1. SrCu$_{2}$Ge$_{2}$ [I4/mmm]: DFT-HSE06 electronic DOS in a window of about ±0.2 eV centered on the Fermi energy 0.270 states/eV per atom
2. ScCdNi$_{4}$ [F-43m]: DFT-r2SCAN formation energy per atom -0.3 eV/atom